First-principles data

We ran r²SCAN on Cᵢ in Zr₅Al₃C [P6₃/mcm] and found that its C–host binding energy for a single guest atom is 0.31 eV, its lattice volume expansion due to a single carbon interstitial is 2.7 Å3 and its C-induced change in net cell magnetic moment (one atom added) is 0.00 μB.

When Cᵢ in wurtzite cadmium telluride [P6₃mc] is calculated with r2SCAN+rVV10 (remark: with the framework broken), the C–host binding energy for a single guest atom is -4.96 eV.

We ran r²SCAN on Cᵢ in Ta₃Pd₇Au₂ [I4/mmm] and found that its C–host binding energy for a single guest atom is -1.22 eV, its lattice volume expansion due to a single carbon interstitial is 8.7 Å3 and its C-induced change in net cell magnetic moment (one atom added) is 0.00 μB.

When Cᵢ in Cu₄Si [I4/m] is calculated with r²SCAN, the C–host binding energy for a single guest atom is -2.71 eV, the lattice volume expansion due to a single carbon interstitial is 10.3 Å3 and the C-induced change in net cell magnetic moment (one atom added) is 0.00 μB.